DFT results

| Formula | Space group | Case | Theory | Remark | Result |
|---|---|---|---|---|---|
| tetragonal ruthenium oxide | P4_2/mnm | H_i center, under 1 bar of H2, if no compound forms | PBEsol on rescaled r2SCAN geometries | not checked against measurements; run without spin, though r2SCAN would give the crystal moments | log10 of the solubility in H atoms per host atom (100 °C) -2.5; log10 of the solubility in H atoms per host atom (400 °C) -2.9; log10 of the solubility in H atoms per host atom (800 °C) -3.1 |
| P42/nmc tetragonal HfO2, In on 6.25% of cation sites, compensating O vacancies on 1.56% of O sites | - | stress-free, one quasi-random Hf30In2O63 cell | HSE06 on r2SCAN+rVV10 geometries | the same calculation in r2SCAN+rVV10 missed its lab check; the tetragonal cell is distorted, and is tetragonal only on average | energy relative to the polar Pca21 phase 44.9 meV per formula unit |
| gas-phase reaction SiMe3(OPh) → SiMe3 + OPh | - | - | PBE0-D3(BJ) | not checked against measurements | bond dissociation enthalpy at 298 K 400.4 kJ/mol; reaction entropy at 298 K and 1 bar 183 J/(mol K) |
| amorphous SiOCN with 11% H (modelled as Si40O40N18C10H14) | - | reaction Si-C + NH3 → Si-NH2 + H-C of one molecule with one Si-C bond, at one 1.98 Å bond picked for a low transition state and for a low product, with the attacked Si bonded to 2 O, 1 N and 1 C, and the leaving C to 2 H and 2 Si at angles of 97°, 109° and 140° to the bond, in the product | r2SCAN+rVV10 | the glass is a bond-switching model | distance from the attacked Si to the leaving C 3.47 Å; distance from the attacked Si to the molecule's N 1.69 Å; distance from the molecule's N to the transferred H 2.61 Å; distance from the leaving C to the transferred H 1.09 Å |